DFT results

ordered WGe0.25Si1.75 (Amm2, No. 38), neutral V_Si center (site 5 of 5), pure-element reservoirs, 24-atom supercell by PBE -> defect formation enthalpy ΔHf 2.5 eV
ZrNb2 (Fd-3m), Hf substituting for Zr, 12.5% Hf by PBEsol -> length of lattice vector a 7.754 angstrom, mean dopant-site bond length (CN = 16) 3.239 angstrom, ΔV_atom/V_atom -0.139 %
α-lithium aluminium oxide(11-20) surface, film 5.7 angstroms in thickness by PBEsol+D3(BJ) (remark: doubtful: it includes the strain energy of another functional's geometry) -> surface energy σ 2.8 J/m^2
ordered Cd0.25Zn0.75O(11-20) surface (P3m1, No. 156), film 8.2 angstroms in thickness by PBEsol -> surface energy σ 0.9 J/m^2
PdNiSi2 (Pmn21, No. 31) by SevenNet-0 (machine-learned potential) (remark: doubtful: it relaxed to a cell whose proportions differ from the given one's by over 8%) -> modulus of rigidity (Hill average) 39.44 GPa, Young's modulus (Voigt–Reuss–Hill average) 108.8 GPa
TaNbN (P31m) by PBEsol -> electronic density of states near the Fermi level (within about 0.4 eV) 0.386 states/eV per atom
alpha-LiErO2(0 0 1) surface, film 5.2 angstroms in thickness by HSE06 -> maximum site-projected spin moment 2.958 μB
B3 zinc monoxide, neutral V_O center, 32-atom simulation cell by PBEsol -> average outward displacement of the defect's nearest neighbors -0.212 angstrom, largest host-atom relaxation distance 0.212 angstrom
Mo3CP2 (R32), (10-10) surface, 6.2 Å film by r2SCAN (remark: doubtful: it includes the strain energy of another functional's geometry) -> surface energy σ 2.3 J/m^2
ordered InSe0.5S0.5 (P-6m2, No. 187), Te_Se center, substitution level 1/8 by PET-OMat-S+D3(BJ) (machine-learned potential) -> substitution energy 0.6 eV
Sb4SSe3Te2 (Cm), sheet, 1 layer by SevenNet-0+D3(BJ) (machine-learned potential) -> ΔHf -0.2 eV per atom
MoS2, I substituting for S in a sheet, 7.14% I by r2SCAN -> net magnetic moment of the simulation cell (spin only) 1 μB, maximum site-projected spin moment 0.312 μB
AsNbO4 (Pna21, No. 33) by PBEsol -> average volume per atom 13 A^3/atom
palladium thiophosphate (P-3m1, No. 164), ultrathin sheet, 3-layer by PBE+D3(BJ) -> conduction-band effective mass 1.78 m0
ordered Hf0.25Zr0.25Ti0.5N (I4/mmm, No. 139) by SevenNet-l3i5 (machine-learned potential) -> average volume per atom 11 A^3/atom
Ag7Au5In2Sn2 (I-42m, No. 121) by LDA -> theoretical Eg 0.0 eV